| formula | space group | functional | calculated E_g^dir [eV] |
|---|---|---|---|
| orthorhombic Hg₂WO₄ | I222 | HSE06 hybrid DFT | 3.32 |
| orthorhombic RbHgI₃ | Ama2 | HSE06 hybrid DFT | 2.46 |
| cubic Ni₂GeO₄ | Fd3̄m | r2SCAN+U | 2.82 |
| Cu2WTe4 | P-42m | r2SCAN+rVV10 | 0.84 |
| monoclinic Na₂ZnGeO₄ | Pc | HSE06 hybrid DFT | 4.65 |
| orthorhombic Na₂GeO₃ | Cmc2₁ | r2SCAN meta-GGA | 4.06 |
| cubic LuAc₂GaO₆ | Fm3̄m | HSE06 hybrid DFT | 4.92 |
| trigonal Li₂ZnMo₂N₄ | P3̄m1 | HSE06 hybrid DFT | 2.37 |